- gas-phase abstraction reaction of IrH(CO)4 with CH3 to give Ir(CO)4 and CH4: PW6B95-D3(BJ)//ωB97X-D3(BJ) (remark: the same calculation in ωB97M-V missed its lab check on activation energies; strong spin-orbit coupling is left out) activation enthalpy at 298 K (from separated reactants, doublet path) -0.4 kJ/mol
- monoclinic (P21/c) Hf0.5Zr0.5O2 with Si on 6.25% of the cation sites, clamped to the polar phase's (001) plane at +2% biaxial strain, in its own lowest orientation, one quasi-random Hf15Zr15Si2O64 cell: LDA (remark: not checked against measurements) mean static permittivity (at fixed strain) 18.1, static permittivity normal to the film (at fixed strain, with its long axis in the film's plane and its twofold axis in the film's plane) 20.0, mean optical permittivity 5.02, lowest principal static permittivity (at fixed strain) 15.9, middle principal static permittivity (at fixed strain) 18.3, highest principal static permittivity (at fixed strain) 20.1
- InGaZnO4 (amorphous, low density, 5.53 g/cm³), O atom (neighbours Ga at 1.84 Å (which has 4 O), Zn at 1.96 Å (4 O), In at 2.04 Å (4 O); 2.08 Å from the defect) at an O vacancy (charge +1; the missing O was bonded to 2 In and 1 Ga; nearest metals In at 2.0 Å, In at 2.2 Å, Ga at 2.8 Å, Zn at 3.8 Å and Zn at 4.0 Å): LAK on r2SCAN geometries (remark: a learned potential made the glass; this form is never the stable one in HSE06) net s spin on the atom (in its PAW sphere) 0.005 electrons, net p spin on the atom (in its PAW sphere) 0.050 electrons
- the gas-phase dissociative electron attachment e⁻ + Mo(O)Et → MoO⁻ + C2H5: ωB97M-V//ωB97X-D3(BJ) (remark: not checked against measurements; a ground state's spin is unsure) thermochemical threshold energy at 0 K 1.52 eV
- isolated neutral B–Na atom pair, lowest electronic state found, relative to the separate atoms: scalar-relativistic r2SCAN (remark: not checked against measurements) interaction energy (0.25 Å apart) 885.0 eV, interaction energy (0.3 Å apart) 627.1 eV, interaction energy (0.35 Å apart) 454.8 eV, interaction energy (0.4 Å apart) 331.6 eV, interaction energy (0.45 Å apart) 243.1 eV, interaction energy (0.5 Å apart) 179.6 eV
- process Ti(NH3)Br(a) → Ti(HBr)(NH2)(a) at the N/Ti-terminated TiN(100) surface: r2SCAN+rVV10//rev-vdW-DF2 (remark: this method puts whole depositions too far uphill) reaction energy (each species adsorbed separately) 1.54 eV
- α-quartz SiO2 [P3_221], Zr_{Si}-As_{Si} complex, charge +1, atom: Zr with 4 O at 1.92 to 2.02 Å, part of the defect: HSE06 ΔSCF on r2SCAN geometries (remark: such values missed their lab check, which had only other elements) core-level Zr 3d binding-energy shift (relative to Zr on Si's site at charge 0) 1.16 eV
- CH3C(CH)CHC(CH2)CH3_ads on ruthenium (0001): rev-vdW-DF2 shortest bond from adsorbate C to surface Ru 2.05 Å, shortest bond from adsorbate H to surface Ru 1.93 Å, longest C-H bond length within the adsorbate 1.17 Å, longest C-C bond length within the adsorbate 1.51 Å
- conversion of the SiIOC(CH3)(CHC(CH3)(O)) adsorbate to acetylacetonate and SiI adspecies at the Si-terminated (011) face of IrSi (Miller indices for a unit cell with b < a < c), acac: acetylacetonate: optB88-vdW//rev-vdW-DF2 (remark: the same calculation in rev-vdW-DF2 missed its lab check; a much lower path may exist) activation barrier from the adsorbed reactant 1.20 eV
- cubic Al1 Ni1 [Pm-3m], chemical (antisite) disorder, long-range order parameter 0.51, where 1 is ordered and 0 random: r2SCAN on PBEsol geometries (remark: a cell changed shape, which a film might not allow) rough share of the projected density of states at the Fermi level (on Ni) 92 %, rough share of the projected density of states at the Fermi level (on Al) 8 %
- Ta(NH2)I4/ε-TaN(10-11) (N-terminated surface): RPBE//rev-vdW-DF2 (remark: the same calculation in rev-vdW-DF2 missed its lab check; some starts fell apart, so it may be short-lived) formation energy (against Ta(s), HI(g), NH3(g) and H2(g)) -6.42 eV
- gas-phase dissociative ionization e⁻ + In(CH2SiMe3)Cl2 → InCl2 + CH2SiMe3⁺ (rearranged) + 2 e⁻: B2GP-PLYP-D3(BJ)//ωB97X-D3(BJ) (remark: not checked against measurements) thermochemical threshold energy at 0 K 9.24 eV
- FE HfO2(001) (Pca2_1) between Co-terminated CoSi2(001) plates with no voltage across them, 8 cation planes thick, fluorite-type CoSi2 strained to fit the film, abrupt single-domain model, polarization counted from cubic fluorite, planes counted from the interface that the polarization points away from: r2SCAN+rVV10 (remark: not checked against measurements; the electrode is strained by up to 5.6%) density of states at the Fermi level in cation plane 7 0.0052 per eV per cation, density of states at the Fermi level in cation plane 8 0.082 per eV per cation
- aqueous scission of the silicon–oxygen bond in SiF3-OSiH3 (a molecular model for SiO2) by H3PO4 in the presence of H3O⁺, 3 further explicit waters, etchant at 1 mol/L, its parts already together, associative path: LC-ωPBE-D3(BJ)/SMD//B3LYP-D4 (remark: this method missed its lab check; rough, as its top isn't a saddle) Gibbs energy barrier at 25 °C (largest rise from the reactants or any minimum reached first) 47.6 kJ/mol, log10 of the Eyring rate per bond in s⁻¹ (25 °C, 1 mol/L of preassociated etchant) 4.4
- isolated neutral Mo–Re atom pair, lowest electronic state found, spin-unrestricted: scalar-relativistic LDA (remark: unlike r2SCAN's) net number of unpaired spins (0.8 Å apart) 1
- surface reaction HCOOH_ads → HCO_ads + OH_ads over Co(0001): optB88-vdW//rev-vdW-DF2 (remark: the same calculation in rev-vdW-DF2 missed its lab check; the barrier may be far too high, as the path may not begin at the reactant's lowest pose) activation barrier from the adsorbed reactant 0.64 eV, energy of the transition state relative to the gas-phase reactant -0.05 eV
- amorphous In-Ga-Zn oxide (In:Ga:Zn = 2:3:1), O atom (of a hydroxyl; neighbours In at 2.14 Å (which has 5 O), In at 2.31 Å (6 O), In at 2.38 Å (6 O); H at 0.977 Å; 0.98 Å from the defect) at an O vacancy holding two H (charge +2; as one H on metal and a hydroxyl; the missing O was bonded to 2 In, 1 Ga and 1 Zn; nearest metals Ga at 1.8 Å, In at 2.2 Å, Zn at 2.5 Å, In at 2.5 Å and In at 3.6 Å): LAK on r2SCAN geometries (remark: such values missed their lab check; a learned potential made the glass; the sign means little, as η is near 1) quadrupole coupling C_Q of ¹⁷O -5.80 MHz, field-gradient asymmetry η 0.87
- gaseous BrCl, name: bromine monochloride: ωB97M-V//ωB97X-D3(BJ) Cl 3p share of the extra electron's orbital in the relaxed anion 65 %, Br 4p share of the extra electron's orbital in the relaxed anion 32 %, root-mean-square radius of the extra electron's orbital in the relaxed anion 1.9 Å
- SiHI3 on Si-terminated tetragonal WSi2(112): rev-vdW-DF2 (remark: this method missed its lab check; a pose with a barely broken bond is lower; some starts fell apart, so it may be short-lived) adsorption energy (negative if bound) -0.72 eV, formation energy (against HI(g), SiH4(g) and H2(g)) -2.74 eV
- beta-Si3N4, Hg_{Si} center, net spin 1 μB at charge -3 and 0 μB at charge -4: HSE06 (remark: it has rearranged away from the named sites; one charge is never the lowest (negative U); an unsure charge correction; such values missed their lab check) relaxation energy (charge -3, from the geometry of charge -4) 0.96 eV, Huang Rhys factor (charge -3, from the geometry of charge -4) 41, effective phonon energy (charge -3, along the -3/-4 configuration coordinate) 19 meV, relaxation energy (charge -4, from the geometry of charge -3) 0.99 eV, Huang Rhys factor (charge -4, from the geometry of charge -3) 42, effective phonon energy (charge -4, along the -3/-4 configuration coordinate) 19 meV
- an isolated pair of neutral Zn and Se atoms, lowest electronic state found, the interaction energy over the bare nuclei's repulsion: scalar-relativistic r2SCAN (remark: not checked against measurements) screening function (2 Å apart) -0.000154, screening function (2.2 Å apart) -0.000193
- CH3OH* → CH3O* + H* on Co/Si-terminated CoSi(100): rev-vdW-DF2 O-H distance in the transition state (breaking bond) 1.33 Å, magnitude of the transition state's imaginary frequency (rigid slab) 1105 cm-1, net Bader charge on the adsorbate in the transition state -0.44 e, zero-point correction to the forward barrier -0.21 eV
- gas-phase ion-pair formation e⁻ + SnEt3 → SnEt2⁻ + C2H5⁺ + e⁻: B2GP-PLYP-D3(BJ)//ωB97X-D3(BJ) (remark: not checked against measurements) thermochemical threshold energy at 0 K 8.76 eV
- isolated W adatom on a 1T-SnS2 monolayer, including any reaction with the surface: rev-vdW-DF2 (remark: the same calculation in r2SCAN+rVV10 missed its lab check; it reacts with the surface, and a lower structure may well be missing) binding energy against the free atom (positive if bound) 7.40 eV